| Formula | Symmetry | Case | Theory | Remark | Electron affinity [eV] | measured |
|---|---|---|---|---|---|---|
| Cd2HgSSe2 | Imm2 | (100) surface, 6.4 Å film | PBEsol | - | 4.4 | - |
| ordered In0.6Ga0.4P0.8As0.2 | Imm2 | (010) face, 8.1 Å thick | PBEsol | - | 4.1 | - |
| MoSe2 (molybdenum(IV) selenide) | - | two-dimensional (2D) nanosheet | WC | - | 3.8 | - |
| γ-gallium(II) selenide | - | two-dimensional (2D) nanosheet, layer count 1 | rev-vdW-DF2 | - | 4.1 | GaSe (phase not stated): electron affinity 3.35 eV |
| TiO2 (titania) | Pnma | (001) face, 9.0 Å thick | PBEsol | - | 4.0 | TiO2 (phase not stated): electron affinity 4.1 eV (from conduction band minimum versus vacuum) |
| zincblende Si0.5Ge0.5 | F-43m | (110) face, hydrogen-terminated film, 7.9 Å thick | HSE06 | - | 3.1 | - |
| CuGaBr4 | P2/m | two-dimensional (2D) nanosheet, N = 2 layers | r²SCAN | - | 4.9 | - |
| BiSbSeTe2 | R3m | two-dimensional (2D) nanosheet, N = 2 layers | HSE06@PBE | doubtful | 4.0 | - |